DFT results

crystal	symmetry	system	method	computed band-gap energy [eV]
Ge<sub>5</sub>Si<sub>2</sub>C<sub>3</sub>(11-20) slab	R3m	5.2 Å slab	r2SCAN meta-GGA	0.00
HgCd<sub>2</sub>SeTe<sub>2</sub>	I-4m2	-	DFT (PBE)	0.00
TiMoGe<sub>2</sub>(010) slab	P-6m2	9.1 Å slab	revPBE	0.00
TiSiO4	Cmmm	(100) surface, 15.6 Å film	HSE03	2.20